According to DFT (LDA), polar orthorhombic (Pca21) ZrO2 with Si on 6.25% of the cation sites ((111) film at -1% biaxial strain, one quasi-random Zr30Si2O64 cell, lowest unconstrained path found for polarization reversal in 32 formula units) (remark: not checked against measurements; the path passes a structure below both polar states) has a polarization reversal barrier of 0.9 meV per formula unit.

According to DFT-r2SCAN, magnesium-doped Hf0.5Zr0.5O2 in the polar Pca2_1 phase, Mg on 3.12% of cation sites with compensating V_O on 1.56% of O sites ((111) film at +1% biaxial strain, one quasi-random Zr16Hf15MgO63 cell, uniform polarization reversal through the tetragonal structure) (remark: not checked against measurements; the tetragonal structure is distorted) has a polarization reversal barrier of 42.5 meV per formula unit, a total energy change on polarization reversal with the dopant configuration frozen of 8.4 meV per formula unit and a Psp (half the switching charge along c) of 45.3 μC/cm².

At the DFT (LDA) level, polar orthorhombic (Pca21) HfO2 with La on 6.25% of the cation sites and Ta on 6.25% of the cation sites (stress-free, one quasi-random Hf28La2Ta2O64 cell, uniform polarization reversal with oxygen crossing the cation planes, through Pbcm) (remark: not checked against measurements) shows a polarization reversal barrier of 148.8 meV per formula unit, a total energy change on polarization reversal with the dopant configuration frozen of 0.4 meV per formula unit and a Psp (half the switching charge along c) of 67.9 μC/cm².

According to r²SCAN+rVV10, barium-doped HfO2 in the polar Pca2_1 phase, Ba on 3.12% of cation sites with compensating V_O on 1.56% of O sites ((001) film at -3% biaxial strain, one quasi-random Hf31BaO63 cell, lowest unconstrained path found for polarization reversal in 32 formula units) (remark: not checked against measurements; the path passes a structure below both polar states) has a polarization reversal barrier of 31.6 meV per formula unit.

At the DFT-r2SCAN level, calcium-doped Hf0.5Zr0.5O2 in the polar Pca2_1 phase, Ca on 3.12% of cation sites with compensating V_O on 1.56% of O sites ((001) film at -2% biaxial strain, one quasi-random Zr16Hf15CaO63 cell, uniform polarization reversal through the tetragonal structure) (remark: not checked against measurements) shows a polarization reversal barrier of 51.5 meV per formula unit, a total energy change on polarization reversal with the dopant configuration frozen of 20.9 meV per formula unit and a Psp (half the switching charge along c) of 53.3 μC/cm².

At the DFT-PBEsol level, polar orthorhombic (Pca21) HfO2 ((011) film at +3% biaxial strain, uniform polarization reversal with oxygen crossing the cation planes, through Pbcm) (remark: not checked against measurements) shows a polarization reversal barrier of 160.8 meV per formula unit and a Psp (half the switching charge along c) of 73.8 μC/cm².

At the HSE06 on r²SCAN+rVV10 geometries level, wurtzite AlN with zirconium substituted on 18.8% of cation sites and a compensating cation-vacancy concentration of 6.25% of cation sites (stress-free, one quasi-random Al36Zr9N48 cell, lowest unconstrained path found for polarization reversal in 48 formula units) (remark: not checked against measurements) shows a polarization reversal barrier of 53.8 meV per formula unit.

At the DFT-PBEsol level, magnesium-doped ZrO2 in the polar Pca2_1 phase, Mg on 3.12% of cation sites with compensating V_O on 1.56% of O sites ((001) film at +2% biaxial strain, one quasi-random Zr31MgO63 cell, uniform polarization reversal with the polar and spacer layers swapping roles) (remark: not checked against measurements) shows a polarization reversal barrier of 16.7 meV per formula unit, a total energy change on polarization reversal with the dopant configuration frozen of 12.8 meV per formula unit and a Psp (half the switching charge along c) of 42.6 μC/cm².

At the DFT-r2SCAN level, AlN (wurtzite), Ga content 16.7% of cation sites (stress-free, one quasi-random Al40Ga8N48 cell, lowest unconstrained path found for polarization reversal in 48 formula units) (remark: not checked against measurements) shows a polarization reversal barrier of 93.3 meV per formula unit.

At the DFT-PBEsol level, wurtzite AlN with Lu on 4.17% of the cation sites (stress-free, one quasi-random Al46Lu2N48 cell, uniform polarization reversal through the layered hexagonal structure) (remark: not checked against measurements) shows a polarization reversal barrier of 183.8 meV per formula unit, a total energy change on polarization reversal with the dopant configuration frozen of 0.0 meV per formula unit and a Psp (half the switching charge along c) of 130.9 μC/cm².

According to r²SCAN+rVV10, Al0.67Sc0.33N (wurtzite), La content 16.7% of cation sites ((0001) film at -1% biaxial strain, one quasi-random Al24Sc16La8N48 cell, uniform polarization reversal through the layered hexagonal structure) (remark: not checked against measurements) has a polarization reversal barrier of 295.1 meV per formula unit, a total energy change on polarization reversal with the dopant configuration frozen of 1.5 meV per formula unit and a Psp (half the switching charge along c) of 101.2 μC/cm².

According to DFT-r2SCAN, GaN (wurtzite), B content 6.25% of cation sites (stress-free, one quasi-random Ga45B3N48 cell, uniform polarization reversal through the layered hexagonal structure) (remark: not checked against measurements) has a polarization reversal barrier of 451.4 meV per formula unit and a total energy change on polarization reversal with the dopant configuration frozen of 0.0 meV per formula unit.

At the DFT-r2SCAN level, gallium-doped Hf0.5Zr0.5O2 in the polar Pca2_1 phase, Ga on 6.25% of cation sites with compensating V_O on 1.56% of O sites ((111) film at +1% biaxial strain, one quasi-random Hf15Zr15Ga2O63 cell, uniform polarization reversal with the polar and spacer layers swapping roles) (remark: not checked against measurements) shows a polarization reversal barrier of 39.5 meV per formula unit, a total energy change on polarization reversal with the dopant configuration frozen of 22.8 meV per formula unit and a Psp (half the switching charge along c) of 40.4 μC/cm².

At the DFT (LDA) level, polar orthorhombic (Pca21) Hf0.5Zr0.5O2 with Ba on 3.12% of the cation sites and compensating vacancies on 1.56% of the O sites (stress-free, one quasi-random Zr16Hf15BaO63 cell, uniform polarization reversal with the polar and spacer layers swapping roles) (remark: not checked against measurements) shows a polarization reversal barrier of 60.0 meV per formula unit, a total energy change on polarization reversal with the dopant configuration frozen of 29.0 meV per formula unit and a Psp (half the switching charge along c) of 51.5 μC/cm².

According to DFT (LDA), polar o-phase ZrO2 with Ge on 6.25% of cation sites, the dopants occupying neighbouring cation planes one after another, perpendicular to the Pca2_1 c axis (stress-free, Zr30Ge2O64 cell, lowest unconstrained path found for polarization reversal in 32 formula units) (remark: not checked against measurements) has a polarization reversal barrier of 4.0 meV per formula unit.

According to DFT-PBEsol, wurtzite AlN with Mg on 4.17% of the cation sites and V on 2.08% of the cation sites (stress-free, one quasi-random Al45Mg2VN48 cell, uniform polarization reversal through the layered hexagonal structure) (remark: not checked against measurements) has a polarization reversal barrier of 164.6 meV per formula unit, a total energy change on polarization reversal with the dopant configuration frozen of 0.8 meV per formula unit and a Psp (half the switching charge along c) of 132.3 μC/cm².

At the r²SCAN+rVV10 level, orthorhombic (oIII, Pca2_1) HfO2 with 1.56% of its oxygen sites left vacant without charge compensation ((111) film at 0% biaxial strain, Hf32O63 cell, lowest unconstrained path found for polarization reversal in 32 formula units) (remark: not checked against measurements; a path that begins at a vacancy wasn't tried) shows a polarization reversal barrier of 56.1 meV per formula unit.

According to DFT (LDA), wurtzite Al0.75Sc0.25N with Y on 4.17% of the cation sites (stress-free, one quasi-random Al34Sc12Y2N48 cell, uniform polarization reversal through the layered hexagonal structure) (remark: not checked against measurements) has a polarization reversal barrier of 88.7 meV per formula unit and a total energy change on polarization reversal with the dopant configuration frozen of 7.2 meV per formula unit.

At the DFT-PBEsol level, Al0.67Sc0.33N (wurtzite), In content 2.08% of cation sites (stress-free, one quasi-random Al31Sc16InN48 cell, uniform polarization reversal through the layered hexagonal structure) (remark: not checked against measurements) shows a polarization reversal barrier of 58.2 meV per formula unit, a total energy change on polarization reversal with the dopant configuration frozen of 5.2 meV per formula unit and a Psp (half the switching charge along c) of 109.1 μC/cm².

At the HSE06 on r²SCAN+rVV10 geometries level, polar orthorhombic HfO2 whose cation sites are 6.25% Al and 3.12% Si, with 1.56% of the O sites vacant to compensate (stress-free, one quasi-random Hf29Al2SiO63 cell, uniform polarization reversal with the polar and spacer layers swapping roles) (remark: not checked against measurements; the saddle didn't fully converge; the band's highest image may be no saddle; may be too low, as this method's own top may lie elsewhere) shows a polarization reversal barrier of 29.7 meV per formula unit.

At the HSE06 on r²SCAN+rVV10 geometries level, magnesium-doped ZrO2 in the polar Pca2_1 phase, Mg on 6.25% of cation sites with compensating V_O on 3.12% of O sites (stress-free, one quasi-random Zr30Mg2O62 cell, uniform polarization reversal with the polar and spacer layers swapping roles) (remark: not checked against measurements) shows a polarization reversal barrier of 28.7 meV per formula unit.

At the HSE06 on r²SCAN+rVV10 geometries level, polar orthorhombic ZrO2 whose cation sites are 6.25% Gd and 6.25% Sc, with 3.12% of the O sites vacant to compensate (stress-free, one quasi-random Zr28Gd2Sc2O62 cell, uniform polarization reversal with oxygen crossing the cation planes, through Pbcm) (remark: not checked against measurements; a more distorted form of the stress-free polar phase is lower) shows a polarization reversal barrier of 164.6 meV per formula unit.

According to DFT (LDA), gadolinium-doped ZrO2 in the polar Pca2_1 phase, Gd on 6.25% of cation sites with compensating V_O on 1.56% of O sites ((111) film at +2% biaxial strain, one quasi-random Zr30Gd2O63 cell, uniform polarization reversal through the tetragonal structure) (remark: not checked against measurements; the tetragonal structure is distorted) has a polarization reversal barrier of 15.6 meV per formula unit, a total energy change on polarization reversal with the dopant configuration frozen of 8.5 meV per formula unit and a Psp (half the switching charge along c) of 43.2 μC/cm².

At the DFT-PBEsol level, aluminum-doped HfO2 in the polar Pca2_1 phase, Al on 6.25% of cation sites with compensating V_O on 1.56% of O sites (stress-free, one quasi-random Hf30Al2O63 cell, lowest unconstrained path found for polarization reversal in 32 formula units) (remark: not checked against measurements; may be too low; the saddle is unconfirmed) shows a polarization reversal barrier of 37.7 meV per formula unit.

According to DFT-PBEsol, polar orthorhombic (Pca21) ZrO2 with Ti on 6.25% of the cation sites ((111) film at 0% biaxial strain, one quasi-random Zr30Ti2O64 cell, uniform polarization reversal with oxygen crossing the cation planes, through Pbcm) (remark: not checked against measurements) has a polarization reversal barrier of 124.6 meV per formula unit, a total energy change on polarization reversal with the dopant configuration frozen of 0.2 meV per formula unit and a Psp (half the switching charge along c) of 67.8 μC/cm².

At the DFT-r2SCAN level, Ca-Si co-doped wurtzite AlN with 8.33% Ca and 8.33% Si on the cation sites ((0001) film at 0% biaxial strain, one quasi-random Al40Ca4Si4N48 cell, uniform polarization reversal through the layered hexagonal structure) (remark: not checked against measurements) shows a polarization reversal barrier of 472.0 meV per formula unit, a total energy change on polarization reversal with the dopant configuration frozen of 1.9 meV per formula unit and a Psp (half the switching charge along c) of 132.5 μC/cm².

At the r²SCAN+rVV10 level, the wurtzite polymorph of AlN ((0001) film at +2% biaxial strain, lowest unconstrained path found for polarization reversal in 48 formula units) (remark: not checked against measurements) shows a polarization reversal barrier of 86.8 meV per formula unit.

At the HSE06 on r²SCAN+rVV10 geometries level, polar orthorhombic (Pca21) Hf0.25Zr0.75O2 (stress-free, one quasi-random Zr24Hf8O64 cell, uniform polarization reversal through the tetragonal structure) (remark: not checked against measurements) shows a polarization reversal barrier of 49.8 meV per formula unit.

At the r²SCAN+rVV10 level, polar orthorhombic (Pca21) ZrO2 with Te on 3.12% of the cation sites (stress-free, one quasi-random Zr31TeO64 cell, lowest unconstrained path found for polarization reversal in 32 formula units) (remark: not checked against measurements) shows a polarization reversal barrier of 46.0 meV per formula unit.

At the DFT-PBEsol level, wurtzite-type GaN with scandium on 41.7% of the cation sites, filling adjoining basal planes sequentially (stress-free, Ga28Sc20N48 cell, uniform polarization reversal through the layered hexagonal structure) (remark: not checked against measurements) shows a polarization reversal barrier of 138.5 meV per formula unit and a total energy change on polarization reversal with the dopant configuration frozen of -1.5 meV per formula unit.

At the DFT-PBEsol level, polar orthorhombic (Pca21) HfO2 with C on 3.12% of the cation sites (stress-free, one quasi-random Hf31CO64 cell, uniform polarization reversal with oxygen crossing the cation planes, through Pbcm) (remark: not checked against measurements) shows a polarization reversal barrier of 226.2 meV per formula unit, a total energy change on polarization reversal with the dopant configuration frozen of 0.0 meV per formula unit and a Psp (half the switching charge along c) of 70.0 μC/cm².

According to DFT-PBEsol, neodymium-doped Hf0.5Zr0.5O2 in the polar Pca2_1 phase, Nd on 12.5% of cation sites with compensating V_O on 3.12% of O sites (stress-free, one quasi-random Hf14Zr14Nd4O62 cell, lowest unconstrained path found for polarization reversal in 32 formula units) (remark: not checked against measurements) has a polarization reversal barrier of 57.8 meV per formula unit.